First-principles data

* Ca2NiCd3Ga4 [P-4m2]: MACE-MPA-0 (machine-learned potential) C44 3.80 GPa, Hill-averaged Poisson ratio 0.412, polycrystalline longitudinal sound velocity 3.173 km/s, shear sound speed (polycrystalline) 1.226 km/s, θ_D from the mean sound velocity 147.8 K
* Fe4CoPd2Ni [P4/mmm]: MACE-MPA-0 (machine-learned potential) C44 99.30 GPa, Hill-averaged Poisson ratio 0.320, polycrystalline longitudinal sound velocity 5.226 km/s, shear sound speed (polycrystalline) 2.688 km/s, θ_D from the mean sound velocity 383.5 K
* HfMnIrGe [F-43m], in the TiMnIrGe lattice: PBEsol C44 118.0 GPa, highest spin magnetic moment among all atomic sites 0.000 μ_B, Hill-averaged Poisson ratio 0.341, polycrystalline longitudinal sound velocity 5.625 km/s, shear sound speed (polycrystalline) 2.764 km/s, θ_D from the mean sound velocity 392.1 K
* Nb2MoNi [Fm-3m], in the Nb2MoRu lattice: PBEsol C44 71.33 GPa, highest spin magnetic moment among all atomic sites 0.000 μ_B, Hill-averaged Poisson ratio 0.364, polycrystalline longitudinal sound velocity 5.417 km/s, shear sound speed (polycrystalline) 2.504 km/s, θ_D from the mean sound velocity 334.6 K
* Co5Cu [P-6m2]: PET-OMat-S (machine-learned potential) C44 65.87 GPa, Hill-averaged Poisson ratio 0.291, polycrystalline longitudinal sound velocity 5.531 km/s, shear sound speed (polycrystalline) 3.005 km/s, θ_D from the mean sound velocity 449.0 K
* Ga3PAsSb [P3m1], P3m1 ordered phase, 25% dissimilar pairs: PET-MAD-S 1.6 (machine-learned potential) C44 34.41 GPa, highest Γ-point phonon frequency of the simulation cell 360.9 cm-1, relative energy taking the P3m1 atomic ordering with 33% unlike-species pairs as zero 1.882 meV atom⁻¹, Hill-averaged Poisson ratio 0.243, Vickers hardness predicted by an empirical model 5.753 GPa, polycrystalline longitudinal sound velocity 4.707 km/s
* ordered Mg0.5Hg0.5S0.25Se0.75 [R3m]: PET-MAD-S 1.6 (machine-learned potential) C44 14.77 GPa, Hill-averaged Poisson ratio 0.355, polycrystalline longitudinal sound velocity 3.575 km/s, shear sound speed (polycrystalline) 1.695 km/s, θ_D from the mean sound velocity 189.1 K
* ZrPt7 [I4/mmm]: MACE-MPA-0 (machine-learned potential) C44 89.63 GPa, Hill-averaged Poisson ratio 0.351, polycrystalline longitudinal sound velocity 4.205 km/s, shear sound speed (polycrystalline) 2.017 km/s, θ_D from the mean sound velocity 267.1 K
* La2S2HF [P-6m2]: PET-MAD-S 1.6+D3(BJ) (machine-learned potential) C44 42.75 GPa, Hill-averaged Poisson ratio 0.276, polycrystalline longitudinal sound velocity 5.141 km/s, shear sound speed (polycrystalline) 2.861 km/s, θ_D from the mean sound velocity 357.5 K
* FeAl2B2 [P4/mbm]: SevenNet-0 (machine-learned potential) C44 61.84 GPa, Hill-averaged Poisson ratio 0.297, polycrystalline longitudinal sound velocity 7.681 km/s, shear sound speed (polycrystalline) 4.129 km/s, θ_D from the mean sound velocity 647.6 K
* Co2RhAl4 [R-3m]: PET-OMat-S (machine-learned potential) C44 71.99 GPa, Hill-averaged Poisson ratio 0.267, polycrystalline longitudinal sound velocity 6.585 km/s, shear sound speed (polycrystalline) 3.713 km/s, θ_D from the mean sound velocity 514.7 K
* BaZnS2O8 [P-3]: MACE-MPA-0 (machine-learned potential) C44 21.42 GPa, Hill-averaged Poisson ratio 0.227, polycrystalline longitudinal sound velocity 4.344 km/s, shear sound speed (polycrystalline) 2.581 km/s, θ_D from the mean sound velocity 351.6 K
* Co7Ni [Fm-3m]: r2SCAN C44 156.6 GPa, highest spin magnetic moment among all atomic sites 1.911 μ_B, Hill-averaged Poisson ratio 0.310, polycrystalline longitudinal sound velocity 6.095 km/s, shear sound speed (polycrystalline) 3.199 km/s, θ_D from the mean sound velocity 482.6 K
* PbCoC2O6 [R-3m]: SevenNet-l3i5 (machine-learned potential) C44 5.69 GPa, Hill-averaged Poisson ratio 0.390
* HgCd3Se2Te2 [P3m1]: PBEsol C44 11.95 GPa, Hill-averaged Poisson ratio 0.364, polycrystalline longitudinal sound velocity 3.195 km/s, shear sound speed (polycrystalline) 1.479 km/s, θ_D from the mean sound velocity 157.4 K
* NiAu5Ag2 [I4/mmm]: SevenNet-0 (machine-learned potential) C44 5.46 GPa, Hill-averaged Poisson ratio 0.468, polycrystalline longitudinal sound velocity 2.974 km/s, shear sound speed (polycrystalline) 0.726 km/s, θ_D from the mean sound velocity 95.55 K
* Rh2Co3 [I4/mmm]: MACE-MPA-0 (machine-learned potential) C44 152.5 GPa, Hill-averaged Poisson ratio 0.299, polycrystalline longitudinal sound velocity 6.007 km/s, shear sound speed (polycrystalline) 3.214 km/s, θ_D from the mean sound velocity 461.4 K
* Sr4CuAuSb2 [P4/mmm]: MACE-MPA-0 (machine-learned potential) C44 14.93 GPa, Hill-averaged Poisson ratio 0.259, polycrystalline longitudinal sound velocity 3.101 km/s, shear sound speed (polycrystalline) 1.768 km/s, θ_D from the mean sound velocity 186.4 K
* NiAlGe [F-43m]: WC C44 67.19 GPa, Hill-averaged Poisson ratio 0.307, polycrystalline longitudinal sound velocity 5.937 km/s, shear sound speed (polycrystalline) 3.135 km/s, θ_D from the mean sound velocity 426.1 K
* ReIr8 [I4/mmm]: PET-OMat-S (machine-learned potential) C44 253.8 GPa, Hill-averaged Poisson ratio 0.241, polycrystalline longitudinal sound velocity 5.286 km/s, shear sound speed (polycrystalline) 3.089 km/s, θ_D from the mean sound velocity 417.7 K
* MoRh3Co2 [P-6m2]: PET-OMat-S (machine-learned potential) C44 97.03 GPa, Hill-averaged Poisson ratio 0.274, polycrystalline longitudinal sound velocity 5.545 km/s, shear sound speed (polycrystalline) 3.094 km/s, θ_D from the mean sound velocity 430.9 K
* TlInF6 [R-3]: PET-MAD-S 1.6 (machine-learned potential) C44 30.94 GPa, Hill-averaged Poisson ratio 0.237, polycrystalline longitudinal sound velocity 2.925 km/s, shear sound speed (polycrystalline) 1.718 km/s, θ_D from the mean sound velocity 230.1 K
* V8Au [I4/mmm]: MACE-MPA-0 (machine-learned potential) C44 45.05 GPa, Hill-averaged Poisson ratio 0.366, polycrystalline longitudinal sound velocity 5.388 km/s, shear sound speed (polycrystalline) 2.477 km/s, θ_D from the mean sound velocity 346.3 K
* AgAlSe2 [P42/m]: SevenNet-0 (machine-learned potential) C44 1.52 GPa, Hill-averaged Poisson ratio 0.238, polycrystalline longitudinal sound velocity 1.742 km/s, shear sound speed (polycrystalline) 1.021 km/s, θ_D from the mean sound velocity 104.1 K